amorphous SiO2 with 4.1 OH per nm², reaction [C2H3O2]* + Ru(acac)2(CO)2 → [C2H3O2]Ru(acac)2(CO)* + CO (Ru(acac)2(CO)2 = bis(acetylacetonato)dicarbonylruthenium) at a full inhibitor layer of acetic acid (bound by AcOH + OH* → C2H3O2* + H2O; 3.4 per nm²), 1.45 nm² cell; HSE06-D3(BJ)//r2SCAN+rVV10 (remark: not checked against measurements; an unconfirmed saddle; crowded by its periodic images; one patch of a glass that a learned potential made; the slab has a lower form); activation barrier relative to the adsorbed state 2.30 eV